Simulation summary

hydroxylated monoclinic ZrO2(-111), with 4.5 bridging OH per nm², reaction O-H* + InMe3 → O-InMe2* + CH4 (first ligand exchange), in-plane supercell area of 1.33 nm²
functional: r²SCAN+rVV10
TS bond length of the new H-C bond: 1.39 Å
TS bond length of the new In-O bond: 3.16 Å
TS bond length of the scissile O-H bond: 1.25 Å
TS bond length of the scissile In-C bond: 2.41 Å
TS imaginary frequency (lower bound): 1142 cm⁻¹

amorphous oxide with a metal composition of In:Ga:Zn = 5:1:6, O atom (of those within 4 Å) whose 1s level changes most at an O vacancy (charge 0)
functional: r²SCAN with a full core hole
remark: such values missed their lab check; a learned potential made the glass; some sites may ionize in a larger cell; some sites include a lasting rearrangement of the glass
spectral centre of mass of the O K-edge absorption (528 to 548 eV, 1 eV smearing, calibrated using the measured peak of ZnO, maximum among 15 sites): 538.81 eV
site-to-site variation (1σ) in the O K-edge XAS centroid energy across 15 sites: 0.23 eV
shift in the O K-edge absorption threshold from that of the same atom with no defect, average of 15 sites: -0.14 eV
defect-induced shift of the O K-edge XAS onset for the same atom (lowest of 15 sites): -0.50 eV
shift in the O K-edge onset energy relative to the same atom in the defect-free structure, highest value among 15 sites: 0.51 eV
1σ scatter of the energy shift of the O K-edge XAS onset over 15 sites: 0.32 eV

CH3C(CH)CH2 adsorbed on Al/Rh-terminated RhAl(110)
functional: optB88-vdW//rev-vdW-DF2
remark: the same calculation in rev-vdW-DF2 missed its lab check
formation energy referenced to gas-phase CH4 and H2: 3.63 eV

the aqueous cleavage of the Si-N bond of Si(OH)3-N(CH3)2 (a cluster model of SiCN) by water (helped by H3PO4), 3 further explicit waters, etchant at 1 mol/L, associative path
functional: r²SCAN-D4/SMD//B3LYP-D4
remark: this method missed its lab check; in ωB97M-V/SMD it lies below a neighboring minimum, so is no barrier from that side
relative Gibbs energy of TS2 (hydrogen transfer, 25 °C, separated reactants as zero): -27.8 kJ mol⁻¹

hexagonal La2O3 in P-3m1, N on O's site next to interstitial H, in its lowest form at each charge
functional: HSE06
remark: not checked against measurements
minimum principal component of the elastic dipole tensor for q = 0 (positive = expansive): 3.5 eV
P2 (q = 0), elastic dipole tensor eigenvalue with P1 ≤ P2 ≤ P3 (positive for expansion): 5.3 eV
largest principal value of the elastic dipole tensor in charge state 0 (positive for lattice expansion): 5.3 eV

a-SiO2 with a surface OH coverage of 4.1 per nm², reaction O-H* + SiH3(NiPr2) → O-SiH2(NiPr2)* + H2 (SiH3(NiPr2) = (diisopropylamino)silane), A = 1.45 nm² per cell
functional: HSE06-D3(BJ)//r²SCAN+rVV10
remark: r2SCAN+rVV10 missed its lab check on barriers; one patch of a glass that a learned potential made; the slab has a lower form
transition-state energy relative to the separated reactants: 0.48 eV

amorphous Zr2Al2O7, reaction Zr-O + H2O → Zr-OH + H-O of one molecule with one Zr-O bond, at one 2.38 Å bond picked as typical, with the attacked Zr bonded to 7 O, and the leaving O to 1 Al and 3 Zr at angles of 87°, 90° and 129° to the bond, in the product
functional: r²SCAN+rVV10
remark: a learned potential made the glass; other bonds change too; the molecule splits at another bond first; the attacked bond doesn't fully break
Bader charge on the attacked Zr atom: 2.65 e
net Bader charge on the departing O: -1.38 e
QTAIM charge of the molecule's O atom: -1.38 e
Bader charge on the transferred H atom: 0.61 e

elementary reaction Ta(NH2)Cl* + H* → Ta(NH2)* + HCl* on ε-TaN(10-11) with N termination
functional: harmonic transition-state theory on optB88-vdW//rev-vdW-DF2
remark: the same calculation in rev-vdW-DF2 missed its lab check on barriers; freeing the products takes more than this barrier; only an estimate, as no saddle converged; a reactant or product has no intact minimum
common logarithm of the rate constant of the forward reaction in s⁻¹ per site, at 200 °C and unit coverages: -18.4
common logarithm of the rate constant of the forward reaction in s⁻¹ per site, at 300 °C and unit coverages: -12.8
common logarithm of the rate constant of the forward reaction in s⁻¹ per site, at 400 °C and unit coverages: -8.9